With DD-PBE0 on HSE06 geometries, we obtain for Zn_Si–F_i in Si-I (charge 0, spin 1/2, about Cs symmetry, nucleus: Si with 1 Zn at 2.32 Å and 3 Si at 2.32 to 2.35 Å, 4.12 Å from the atom with the most spin, mean of 2 alike) (remark: the isotropic part lacks core polarization) a ²⁹Si a_iso of -8.38 MHz and a ²⁹Si dipolar hyperfine coupling T (A∥ = a_iso + 2T) of -5.85 MHz.